Within PBEsol + transition-state theory with r2SCAN vibrations, WSi2 (I4/mmm) (0.2 at.% excess W) (remark: the same calculation in r2SCAN missed its lab check on diffusion in compounds; may not be converged with the cell's size; a lower path may exist) is found to have a Arrhenius activation energy at 300 °C of the net-transport (not tracer) diffusivity of Si (in the basal plane) of 1.34 eV, a log10 of the net-transport (not tracer) diffusivity of Si in cm²/s at 100 °C (in the basal plane) of -20.8, a log10 of the net-transport (not tracer) diffusivity of Si in cm²/s at 300 °C (in the basal plane) of -14.6 and a log10 of the net-transport (not tracer) diffusivity of Si in cm²/s at 400 °C (in the basal plane) of -12.8.